Calculated properties

Within r2SCAN, orthorhombic ordered CsRbTe0.5Se0.5 (Imma) is found to have a compression modulus of 13 GPa.